Computed values

| formula | space group | method | frequency of the lowest Γ-point optical mode (negative values denote imaginary frequencies) [cm^-1] | λ$_{e}$-ph | average distance an electron travels between collisions at 300 K [nm] |
|---|---|---|---|---|---|
| CuIr | Pmmn, orthorhombic | GGA-PBEsol | 100.3 | 0.383 | 5.455 |